{"formula": "the gas-phase dissociation ReO3F → ReO3 + F", "xc": "ωB97M-V//ωB97X-D3(BJ)", "remark": "not checked against measurements", "D_0 [eV]": 5.35}
{"formula": "gas-phase dissociation Ru(MeCp)(NH2) → Ru(NH2) + MeCp", "xc": "r²SCAN-D4//ωB97X-D3(BJ)", "remark": "not checked against measurements", "D_0 [eV]": 4.39}